r²SCAN run on O interstitial in amorphous Ga-Zn-O (Ga:Zn = 5:1), charge -2, as an oxide ion, with O bonded to Ga at 1.78 Å, Zn at 2.00 Å, Zn at 2.04 Å (remark: a learned potential made the glass) finished: largest harmonic vibrational wavenumber with only the defect atoms free to move = 723 cm-1, Bader charge q_Bader of that O = -1.31 e
r²SCAN run on interstitial O in amorphous Ga2O3, charge -2, as an oxide ion, with O bonded to Ga at 1.86 Å, Ga at 1.94 Å, Ga at 2.03 Å (remark: a learned potential made the glass) finished: largest harmonic vibrational wavenumber with only the defect atoms free to move = 625 cm-1, Bader charge q_Bader of that O = -1.32 e
r²SCAN run on N on O's site in amorphous In-Ga-Zn oxide (In:Ga:Zn = 2:2:1), charge -1, as a nitride ion, with N bonded to Ga at 1.98 Å, In at 2.07 Å, In at 2.07 Å, In at 2.14 Å (remark: a learned potential made the glass) finished: largest harmonic vibrational wavenumber with only the defect atoms free to move = 730 cm-1, Bader charge q_Bader of that N = -1.54 e
r²SCAN run on Cl interstitial in amorphous In-Ga-O (In:Ga = 2:1), charge -1, as a chloride ion, with Cl bonded to In at 2.47 Å, Ga at 2.70 Å, In at 2.83 Å (remark: a learned potential made the glass) finished: largest harmonic vibrational wavenumber with only the defect atoms free to move = 278 cm-1, Bader charge q_Bader of that Cl = -0.67 e
r²SCAN run on F interstitial in amorphous In-Ga-O (In:Ga = 1:1), charge -1, as a fluoride ion, with F bonded to In at 2.22 Å, In at 2.35 Å, In at 2.53 Å (remark: a learned potential made the glass) finished: largest harmonic vibrational wavenumber with only the defect atoms free to move = 336 cm-1, Bader charge q_Bader of that F = -0.81 e
r²SCAN run on Cl interstitial in amorphous Ga-Zn-O (Ga:Zn = 2:1), charge -1, as a chloride ion, with Cl bonded to Zn at 2.29 Å, Ga at 2.42 Å (remark: a learned potential made the glass) finished: largest harmonic vibrational wavenumber with only the defect atoms free to move = 296 cm-1, Bader charge q_Bader of that Cl = -0.67 e
r²SCAN run on nitrogen substituting for oxygen in amorphous gallium zinc oxide with Ga:Zn = 1:5, charge -1, as a nitride ion, with N bonded to Zn at 1.83 Å, Zn at 1.96 Å, Zn at 1.98 Å, Zn at 1.99 Å (remark: a learned potential made the glass) finished: largest harmonic vibrational wavenumber with only the defect atoms free to move = 672 cm-1, Bader charge q_Bader of that N = -1.48 e
r²SCAN run on interstitial Cl in amorphous In-Ga-Zn oxide (In:Ga:Zn = 1:3:6), charge -1, as a chloride ion, with Cl bonded to Zn at 2.37 Å, Zn at 2.38 Å (remark: a learned potential made the glass) finished: largest harmonic vibrational wavenumber with only the defect atoms free to move = 232 cm-1, Bader charge q_Bader of that Cl = -0.66 e
r²SCAN run on one Cl atom replacing one O atom in amorphous In-Ga-Zn oxide (In:Ga:Zn atomic ratio 2:1:1), charge -1, as a chloride ion, with two electrons trapped near it, with Cl bonded to In at 2.49 Å, In at 2.56 Å, Zn at 2.79 Å, In at 2.84 Å (remark: a learned potential made the glass; in a larger cell the conduction band may take its electrons) finished: largest harmonic vibrational wavenumber with only the defect atoms free to move = 266 cm-1, Bader charge q_Bader of that Cl = -0.63 e
r²SCAN run on interstitial Cl in amorphous In-Ga-Zn oxide (In:Ga:Zn = 1:3:2), charge -1, as a chloride ion, with Cl bonded to Ga at 2.42 Å, In at 2.70 Å, Zn at 2.78 Å (remark: a learned potential made the glass) finished: largest harmonic vibrational wavenumber with only the defect atoms free to move = 254 cm-1, Bader charge q_Bader of that Cl = -0.68 e
r²SCAN run on N on O's site in amorphous In-Ga-Zn oxide (In:Ga:Zn = 1:4:1), charge -1, as a nitride ion, with N bonded to Ga at 1.79 Å, Ga at 1.81 Å, Ga at 1.91 Å (remark: a learned potential made the glass) finished: largest harmonic vibrational wavenumber with only the defect atoms free to move = 865 cm-1, Bader charge q_Bader of that N = -1.57 e
r²SCAN run on one Cl atom replacing one O atom in amorphous In-Ga-Zn oxide (In:Ga:Zn atomic ratio 2:3:1), charge +1, as a chloride ion, with Cl bonded to Ga at 2.31 Å, Ga at 2.46 Å, In at 2.53 Å (remark: a learned potential made the glass) finished: largest harmonic vibrational wavenumber with only the defect atoms free to move = 320 cm-1, Bader charge q_Bader of that Cl = -0.63 e